Calculated properties

Within r²SCAN on rescaled PBEsol geometries, decohesion at a (0001) layer of vanadium atoms substituting for cobalt in Co (space group P6_3/mmc) (V coverage 4.78 atoms nm⁻² or 1 per 4 primitive 1×1 cells, no net cell charge, cleavage through a 1.98 Å interlayer gap) (remark: not checked against measurements) is found to have a change in rigid work of separation per V atom relative to the pure crystal of 0.00 eV, a peak tensile stress in unrelaxed cleavage, approximated by the stress at PBEsol's peak-stress opening of 33.6 GPa and a relative shift of the maximum traction from the pure-crystal value, estimated at the opening of maximum traction in PBEsol of -3.4 %.
Cleavage through a sheet of V on Cu sites in the (111) plane of Cu (space group Fm-3m) (4.52 V per nm² or 1 per 4 primitive cells of the plane, neutral cell, cut between atomic planes 2.06 Å apart) was studied in RPBE on rescaled r²SCAN geometries (remark: not checked against measurements), where its change in rigid work of separation per V atom relative to the pure crystal equals 0.28 eV, its ideal cleavage strength (rigid separation, estimated at the opening where the r2SCAN stress peaks) equals 18.4 GPa and its relative change in peak traction compared with the pure crystal, estimated at the r2SCAN peak opening equals 5.9 %.